Simulation summary

HSE predicts that BaBi2Ga2O7 [R32, #155] (at the lattice parameters of BaBi2Al2O7) has a theoretical band gap of 4.4 eV.
TPSS predicts that Pb2CdSnTe4 [R3m, #160] (-1.5% strain applied along the [0001] axis) has a theoretical band gap of 0.4 eV.
WC gives In3Al4AsSb6 [R3m, #160] a theoretical band gap of 0.0 eV.
HSE predicts that InAl3AsSb3 [Pmm2, #25] (at the lattice parameters of InAl3PSb3) has a theoretical band gap of 1.3 eV.
TASK gives Ti2Sb2TeSe [Imm2] a theoretical band gap of 0.0 eV.
HSE gives CoRh3Cu4Al8 [Imm2, #44] (under biaxial strain of +0.75% in the (001) plane) a theoretical band gap of 0.0 eV.
HSE gives BeCd2SeTe2 [Imm2, #44] (at the lattice parameters of BeZn2SeTe2) a theoretical band gap of 2.1 eV.
SOGGA predicts that Pb2ZrO2Se2 [I4/mmm, #139] (+3% strain applied along the [110] axis) has a theoretical band gap of 1.0 eV.